Computed values

DFT (PBEsol) gives the Si-rich antiphase boundary on (0 0 1) with displacement vector 1/3[0 0 1] in C11b WSi2 (remark: not checked against measurements) an E$_{APB}$ with the Si chemical potential fixed at its elemental value of 2.872 J/m^2.